DFT results

Calculations on Co5NiB2 (space group C2) with PBEsol+DMFT yield a largest paramagnetic-state d-shell local moment at long times of 0.631 μ_B, a max. instantaneous d moment of 1.552 μ_B and a mass enhancement m*/m of 1.884. With PBEsol+DMFT, we obtain for a Rh-on-Ir substitution (RhIr) in CuNiIrS4 (space group Imma) (1 in 4) a largest paramagnetic-state d-shell local moment at long times of 0.145 μ_B and a max. instantaneous d moment of 1.190 μ_B. Calculations on Co2Ni3Pd3 (space group P2/m) with PBEsol+DMFT yield a largest paramagnetic-state d-shell local moment at long times of 1.559 μ_B, a max. instantaneous d moment of 1.883 μ_B and a mass enhancement m*/m of 3.462. Calculations on neutral antisite Ru on the Cu sublattice (RuCu) in RuCo2Cu (space group P4/mmm) (32-atom cell) with PBEsol+DMFT yield a largest paramagnetic-state d-shell local moment at long times of 0.745 μ_B and a max. instantaneous d moment of 1.625 μ_B.